Calculated properties

Formula & System & Method & Remark & Absolute IR intensity A per cell (E-field perpendicular to the surface) [km/mol] \\
\hline
hydroxylated α-cristobalite SiO2(101) (single silanols, 4.9 OH/nm²) & band of the O-H stretch of weakly hydrogen-bonded OH bonded to Si (the higher in wavenumber of 2 such; one mode per cell) at the reacting site before the step O-H* + Ir(MeCp)(chd) → O-Ir(chd)* + MeCpH (chd = 1,3-cyclohexadiene), 1.6 nm² cell & r2SCAN+rVV10 & not checked against measurements & 4.2 \\